Computed values

formula; case; functional; result
gas-phase ligand exchange Mo((CH3)3CN)2(N(CH3)2)2 + SiH(CH3)3 → MoH((CH3)3CN)2(N(CH3)2) + Si(CH3)3(N(CH3)2); -; ωB97X-D3(BJ); "first reactant's reacting Mo–N bond length 1.96 Å; Mayer bond order (MBO) of the reactive Mo–N bond in the first reactant 0.81; Hirshfeld charge of Mo in the first reactant 0.76 e; reacting Si-H bond distance in reactant 2 1.49 Å; Mayer's bond order for the reacting silicon-hydrogen bond in the second-listed reactant 0.94; silicon partial charge in reactant 2 (Hirshfeld scheme) 0.36 e"
the gas-phase ligand exchange MoF5 + SiH3N(CH3)2 → Mo(N(CH3)2)F4 + SiH3F; -; ωB97X-D3(BJ); "Mo-N bond length in the first product (bond formed by the reaction) 1.86 Å; Mayer bond order of the new Mo-N bond in the first product 1.33; Hirshfeld charge q(Mo) in the first product 0.96 e; r(Si–F) for the bond formed in the second product 1.61 Å; Mayer bond index for the Si-F bond formed in the second product 1.06; Hirshfeld charge on Si in the second product 0.43 e"
the reactant complex of the gas-phase protolysis Mo((CH3)3CN)2(N(CH3)2)2 + HCOOH → Mo((CH3)3CN)2(N(CH3)2)(HCOO) + HN(CH3)2; singlet; ωB97X-D3(BJ); "Mo–N separation for the bond that undergoes scission in the reaction 2.02 Å; Mayer bond index of the Mo-N bond that the reaction cleaves 0.69; H–O separation for the bond that undergoes scission in the reaction 1.03 Å; Mayer bond index of the H-O bond that the reaction cleaves 0.83; r(Mo–O) for the bond made in the reaction 3.78 Å; bond order (Mayer) of the Mo–O bond formed on going from reactants to products 0.02"
gas-phase reaction Mo(N(CH3)2)4 + N2H4 → Mo(N(CH3)2)3(NH2NH) + HN(CH3)2; -; ωB97X-D3(BJ); "first reactant's reacting Mo–N bond length 1.93 Å; Mayer bond order (MBO) of the reactive Mo–N bond in the first reactant 0.96; Hirshfeld charge of Mo in the first reactant 0.64 e; reacting H-N bond distance in reactant 2 1.02 Å; Mayer's bond order for the reacting hydrogen-nitrogen bond in the second-listed reactant 0.99"